DFT results

Er-substituted polar orthorhombic Hf<sub>0.5</sub>Zr<sub>0.5</sub>O<sub>2</sub> with Er on 6.25% of cation sites and 1.56% of the O sites vacant to compensate it, stress-free, one quasi-random Hf15Zr15Er2O63 cell, uniform polarization reversal with the polar and spacer layers swapping roles
functional: LDA
remark: not checked against measurements
ferroelectric switching barrier: 43.1 meV per formula unit
reaction energy of polarization switching, E<sub>final</sub> − E<sub>initial</sub>, without dopant rearrangement: 17.2 meV per formula unit
spontaneous polarisation along c, taken as half the switched charge: 51.4 μC cm⁻²